Within DFT-PBEsol, cubic Ca₂BrF₃ (Pn3̄m) (remark: doubtful: the cell and its end members may not have kept one structure) is found to have a mixing energy relative to CaF₂ and CaBr₂ in the Fm3̄m structure of 364.4 meV/atom.